r2SCAN meta-GGA predicts that rhombohedral HgTiO3(10-14) surface (R3c, No. 161) has a surface energy of 0.82 J/m2.